Calculated properties

Q: What does GGA-PBEsol give for NbSiSb (P4/nmm)?
A: The shear modulus is 110 GPa and the Young's modulus is 264 GPa.

Task: estimate the r²SCAN result for Ag2 In2 S5 Zn1 (C2221).
Answer: shear modulus 18 GPa and Young's modulus 49 GPa

Task: estimate the r²SCAN result for Sn2 Y1 (Cmcm).
Answer: shear modulus 40 GPa and Young's modulus 100 GPa

Task: estimate the r²SCAN+rVV10 result for Mg2 O8 Sn3 (P63mc).
Answer: shear modulus 63 GPa and Young's modulus 164 GPa

Task: estimate the r²SCAN result for CoSi26C27 (F-43m).
Answer: shear modulus 180 GPa and Young's modulus 426 GPa

Task: estimate the r²SCAN+rVV10 result for Ag2 Be1 Ge1 Te4 (I-4).
Answer: shear modulus 19 GPa and Young's modulus 51 GPa

Q: What does r²SCAN+rVV10 give for Br6 Li2 Re1 (R-3)?
A: The shear modulus is 11 GPa and the Young's modulus is 27 GPa.

Task: estimate the r²SCAN result for Ge2 La1 Ni1 (Cmcm).
Answer: shear modulus 56 GPa and Young's modulus 142 GPa

Task: estimate the r²SCAN result for Co1 Ni1 (R-3m).
Answer: shear modulus 100 GPa and Young's modulus 261 GPa
As measured, Co1 Ni1 (fcc, Fm-3m) has a shear modulus of 69.6 GPa and a Young's modulus of 183.4 GPa (tensile test).

Task: estimate the r²SCAN result for Cd1 Ga2 Ge1 N4 (I-42m).
Answer: shear modulus 91 GPa and Young's modulus 234 GPa

Q: What does r²SCAN+rVV10 give for Ni2SnTe2 (P63/mmc)?
A: The shear modulus is 26 GPa and the Young's modulus is 69 GPa.

Task: estimate the r²SCAN+rVV10 result for Ni4Pt5 (C2/m).
Answer: shear modulus 86 GPa and Young's modulus 231 GPa